Computed values

crystal & symmetry & system & functional & result & measured \\
\hline
ZrOsSi & Pnma & - & DFT-r2SCAN & shear elastic modulus 110 GPa; Young's modulus of elasticity 283 GPa & - \\
BaMnPF & P4/nmm & - & r²SCAN+rVV10 & shear elastic modulus 37 GPa; Young's modulus of elasticity 92 GPa & - \\
Sr2CuTeO6 & I4/m & (001) surface, against: InP & r²SCAN+rVV10 & ionization potential (semilocal DFT) 3.31 eV; semilocal EA 2.52 eV & - \\
LuPt$_2$Cu$_3$ & P6/mmm & - & r²SCAN+rVV10 & bulk modulus K 170 GPa & - \\
FeSb$_3$O$_7$ & P2$_1$ & - & DFT-HSE06 & calculated direct band gap 2.65 eV; calculated E$_g$^SOC 2.55 eV & - \\
Ti$_2$ZnN & P6$_3$/mmc & - & DFT-r2SCAN & formation enthalpy -1.1 eV/atom & - \\
monoclinic Cu2GeS3 & Cc & interstitial C & the study of a defect (r²SCAN, against HSE06's band edges) & defect formation energy at mid-gap under the most favorable growth conditions 4.04 eV; interstitial E$_f$ at E$_F$ = E$_g$/2 (elemental chemical potential) 4.04 eV & - \\
KIO4 & I41/a & - & DFT-HSE06 & calculated direct band gap 4.61 eV; D$_{calc}$ 3.55 g/cm3; E$_{hull}$ (compound itself excluded from the hull) 95 meV/atom & density 3.618 g/cm³ (tetragonal, H0_4) \\